Simulation summary

Crystal	System	Method	Remark	Result
CH3 adsorbed on Si-terminated PtSi(011) (axes b < a < c) precovered with 17.7 Pt per nm²	1.58 nm² cell	RPBE//rev-vdW-DF2	the same calculation in rev-vdW-DF2 missed its lab check on clean surfaces	adsorption energy E$_{ads}$ (negative = bound) -1.72 eV; adsorption energy relative to that on the clean surface (positive = destabilized) 0.93 eV
the reaction HI* → H* + I* on Al-terminated Ni2Al3(10-11)	-	harmonic transition-state theory on r2SCAN+rVV10//rev-vdW-DF2	the same calculation in rev-vdW-DF2 missed its lab check on barriers; the saddle is mainly another motion than the bond's breaking	log₁₀ of the forward rate constant k$_{f}$ (s⁻¹) at 200 °C 12.4; log₁₀ of the forward rate constant k$_{f}$ (s⁻¹) at 300 °C 12.4; log₁₀ of the forward rate constant k$_{f}$ (s⁻¹) at 400 °C 12.4; lg(k$_{rev}$/s⁻¹) at 300 °C, site-normalised, unit coverages -8.3; log10 of the reactive uptake coefficient per gas-surface collision at T = 300 °C 0.0
CCHCHCO(a) → CCHCHC(a) + O(a) on the Ir(100) facet	-	rev-vdW-DF2	this method missed its lab check	activation energy from the adsorbed reactant 1.10 eV
surface reaction SiCl$_{2}$I_ads → SiCl$_{2}$_ads + I_ads on tetragonal MoSi$_{2}$(110) terminated by both Mo and Si atoms	-	r2SCAN+rVV10//rev-vdW-DF2	not checked against measurements	Δ$_{r}$E for separately adsorbed species -0.21 eV
hydrogenated amorphous silicon (a-Si:H) containing 10% hydrogen (H$_{12}$Si$_{108}$ supercell)	reaction Si-H + HCl → Si-Cl + H2 of one molecule with one Si-H bond, d(Si–H) = 1.49 Å, site selected for a low-lying TS, Si attacked (Si–H 1.49 Å, Si–Si 2.34, 2.36, 2.37 Å), H leaving (bonded to 1 Si)	PBE0-D3(BJ) on r2SCAN+rVV10 geometries	a learned potential made the glass	computed Γ-point band gap of the cell before the molecule is introduced 2.33 eV; computed Γ-point electronic gap of the cell in the initial state (molecule in place, not yet reacted) 2.33 eV; computed Γ-point band gap of the product supercell 2.31 eV
gaseous IrCp(CO)(CNMe)	name: carbonyl(cyclopentadienyl)(methyl isocyanide)iridium	binary-encounter-Bethe (BEB) theory on G0W0 levels//ωB97X-D3(BJ)	not checked against measurements	σ$_{ion}$ (total, electron impact, 50 eV) 28.8 Å²; σ$_{ion}$ (total, electron impact, 70 eV) 30.2 Å²; σ$_{ion}$ (total, electron impact, 100 eV) 29.4 Å²; σ$_{ion}$ (total, electron impact, 200 eV) 23.4 Å²; σ$_{ion}$ (total, electron impact, 500 eV) 13.8 Å²; σ$_{ion}$ (total, electron impact, 1000 eV) 8.38 Å²
sub-stoichiometric tetragonal Hf$_{0.5}$Zr$_{0.5}$O$_{2}$ (P42/nmc) with 1.56% uncompensated vacancies on O sites	on a (111) polar-phase template at -2% epitaxial strain, in its own energetically favored orientation, one Hf$_{16}$Zr$_{16}$O$_{63}$ quasirandom configuration	r2SCAN	the same calculation in r2SCAN+rVV10 missed its lab check; the tetragonal cell is distorted, and is tetragonal only on average	energy difference from the polar Pca2_1 film, E − E$_{film}$(Pca2_1) 21.2 meV per formula unit
zinc-doped silicon (Fd-3m) with a substitutional dopant concentration of 3.9×10²⁰ cm⁻³ (0.781 at.%)	periodically doped with neutral impurities, r2SCAN cell parameters from before doping, excluding SOC	TASK on r2SCAN geometries	not checked against measurements; its carriers are neither clearly free nor bound; the valence band edge is ill-defined	computed average position of the spin-majority impurity-derived gap band with respect to the valence band top 0.09 eV; computed E$_{min}$ − E$_{VBM}$ for the majority-spin impurity band in the gap -0.01 eV; computed top of the majority-spin in-gap impurity band relative to the VBM 0.24 eV; fractional occupancy f of the majority-spin impurity band within the gap 41 %; proportion of the impurity-induced majority-spin gap states residing on zinc 11 %; contribution of the atoms neighboring Zn to the majority-spin in-gap impurity band 21 %
zinc on the hafnium site near the interface of a-HfO$_{2}$ on a-InGa$_{3}$Zn$_{2}$O$_{8}$	distance to interface 2 = 1.3 Å, in a-HfO$_{2}$, O coordination number 6	HSE06	one site in one model	net spin polarization N↑ − N↓ in charge state 0 2 Bohr magnetons; minimum bond length at the Zn atom (Zn–O bond), charge state 0 1.991 angstrom; IAO charge of the Zn atom, charge state 0 1.53 e; largest atomic Hirshfeld spin population, on O, charge state 0 0.71 Bohr magnetons
Co diffusion along the Σ3(111)[1$\bar{1}$0] symmetric tilt GB in fcc Cu	-	r2SCAN	this method missed its lab check	energy of the segregated solute minus that at its most stable site in bulk Cu 0.01 eV
hexagonal gallium mononitride	$\mathrm{V_{Ga}}$–$\mathrm{In_{Ga}}$ center, charge -2, spin 1/2, about Cs symmetry, nucleus: N with 2 Ga at 1.90 Å and 1 In at 2.07 Å, with the most spin	HSE06	-	smallest-magnitude principal value of the ¹⁴N hyperfine tensor 1.68 MHz; intermediate-magnitude principal value of the ¹⁴N hyperfine tensor 2.32 MHz; principal ¹⁴N hyperfine coupling constant of largest magnitude 116 MHz; core-polarization contribution to the ¹⁴N isotropic hyperfine coupling constant -38.8 MHz
an N dangling bond (backed by three Ga) with Se in place of the N near the interface of Si3N4 on the polar faces of GaN	1.1 Å into the GaN from interface 2, the N face, (000-1), of GaN against Si3N4	HISS	one site in one model; the defect moves or rebonds away from this site; its depth differs with its charge; the same calculation in HSE06 missed its lab check	Fermi level position above the GaN VBM where the stable charge state changes between +2 and 0 1.80 eV